Computed values

- La2Os3Zn [P63/mmc]: r2SCAN meta-GGA net magnetization 0.00 μ_B/atom
- RbNi12Cu3Zn7Te2 [P4/mmm]: r2SCAN meta-GGA volumetric mass density 8.06 g/cm^3, energy above the convex hull of competing phases 42 meV/atom, crystal binding energy relative to isolated atoms 3.54 eV/atom, DOS(EF) 0.39 per eV per atom
- RbLi3Sc2Sb2Te2 [R3m]: r2SCAN+rVV10 volume 25.4 Å^3/atom
- Ba2Sb2O5 [P21/m]: r2SCAN meta-GGA net magnetization 0.00 μ_B/atom
- Pd3As2P4 (100) surface [Pbca]: RPBE Ead of H using RPBE -0.35 eV
- cesium hexafluorobismuthate (CsBiF6) [R-3]: G0W0 with spin-orbit coupling calculated energy gap 7.51 eV
- La3ZnAlSeS6 [P63]: r2SCAN+rVV10 volumetric mass density 4.61 g/cm^3, energy above the convex hull of competing phases 86 meV/atom, crystal binding energy relative to isolated atoms 5.20 eV/atom
- CsPt3In4Ga (0001) surface [P6/mmm]: r2SCAN+rVV10 surface formation energy 0.33 J m⁻²
- ZrCoSi [Pnma]: r2SCAN meta-GGA volume 14.8 Å^3/atom
- calcium metatantalate (CaTa2O6) [Pmc21], (111) surface: r2SCAN meta-GGA surface formation energy 1.30 J m⁻²
- Zr4Hg2C3 (0001) surface [P-3m1]: r2SCAN meta-GGA vacuum work function 3.96 eV
- LaNd2TaO7 [Pnma]: HSE06 hybrid DFT E_form -3.45 eV/atom
- Re5RuN2 [Pmc21]: r2SCAN meta-GGA volume 12.1 Å^3/atom
- Ni4PtO6 (113) surface [Fddd]: r2SCAN+U (remark: may be polar) surface formation energy 1.46 J m⁻²
- Ti13W2O32 [C2]: HSE06 hybrid DFT calculated energy gap 2.44 eV
- KSbO3-type potassium bismuthate (100) surface: r2SCAN meta-GGA surface formation energy 0.65 J m⁻²
- Ga2GeSiSe2 (11-20) surface [R3m]: r2SCAN+rVV10 surface formation energy 1.03 J m⁻²
- ZnIn2Se4 [I-4]: G0W0 with spin-orbit coupling calculated energy gap 2.09 eV [experiment: band gap 1.82 eV (defect chalcopyrite, photoelectric)]
- Sc3As2S (103) surface [Immm]: r2SCAN+rVV10 surface formation energy 0.86 J m⁻²
- Ac3P2S [Immm]: r2SCAN+rVV10 volumetric mass density 7.14 g/cm^3, energy above the convex hull of competing phases -6 meV/atom, crystal binding energy relative to isolated atoms 5.62 eV/atom, DOS(EF) 0.28 per eV per atom
- Fe2GaB2 [Cmmm]: r2SCAN meta-GGA volumetric mass density 7.38 g/cm^3, crystal binding energy relative to isolated atoms 5.04 eV/atom, DOS(EF) 0.165 per eV per atom
- Lu7GeNb7WO32 [P2]: r2SCAN meta-GGA ε∞ (r2SCAN) 4.84
- CsZr14S12 [Cmmm], compare: mixture: RPBE Eg (RPBE) 0.00 eV
- La2Cu3O6 [Cmmm]: GGA-PBEsol volumetric mass density 6.84 g/cm^3, energy above the convex hull of competing phases 92 meV/atom, DOS(EF) 0.26 per eV per atom